Simulation summary

crystal; symmetry; method; result
Pr7Ni2Si5; Pnma; r2SCAN meta-GGA; "nearest-neighbour bond length d(Ni–Si) 2.37 Å; nearest-neighbour bond length d(Pr–Ni) 2.92 Å; nearest-neighbour bond length d(Pr–Si) 3.04 Å"
monoclinic K2CeSc2S6; C2/m, No. 12; r2SCAN+rVV10; "nearest-neighbour bond length d(Sc–S) 2.60 Å; nearest-neighbour bond length d(Ce–S) 2.71 Å; nearest-neighbour bond length d(K–S) 3.13 Å"
monoclinic Rb3Ba2UO6; C2/m, No. 12; r2SCAN+U; "nearest-neighbour bond length d(U–O) 2.19 Å; nearest-neighbour bond length d(Ba–O) 2.70 Å; nearest-neighbour bond length d(Rb–O) 2.86 Å"
Ti2TaGe2; P4/mbm; r2SCAN meta-GGA; "first-neighbor distance r(Ge–Ge) 2.52 Å; nearest-neighbour bond length d(Ti–Ge) 2.58 Å; nearest-neighbour bond length d(Ta–Ge) 2.66 Å"
NdAg2Si2; I4/mmm; r2SCAN meta-GGA; "first-neighbor distance r(Si–Si) 2.32 Å; nearest-neighbour bond length d(Ag–Si) 2.60 Å; nearest-neighbour bond length d(Nd–Si) 3.21 Å"
SrPd2As2; I4/mmm; r2SCAN meta-GGA; "nearest-neighbour bond length d(Pd–As) 2.54 Å; nearest-neighbour bond length d(Sr–Pd) 3.28 Å"
TiV3Mo4; P4/mmm; r2SCAN meta-GGA; "nearest-neighbour bond length d(V–Mo) 2.65 Å; nearest-neighbour bond length d(Ti–Mo) 2.68 Å"
triclinic LiMnAs2O7; P1, No. 1; r2SCAN+U; "nearest-neighbour bond length d(As–O) 1.65 Å; nearest-neighbour bond length d(Mn–O) 1.90 Å; nearest-neighbour bond length d(Li–O) 2.02 Å"